Calculated properties

1. PdFe3 (space group Fm-3m): EAM (force field) shear modulus (VRH average) 66.50 GPa, VRH-averaged elastic modulus E 177.9 GPa, single-crystal elastic constant C11 230.6 GPa, single-crystal elastic constant C12 158.6 GPa, single-crystal elastic constant C44 100.2 GPa
2. Al4Se3S (space group P3m1), -1.5% biaxial strain in the (0001) plane: HSE06 hybrid DFT computed minimum direct band gap 3.166 eV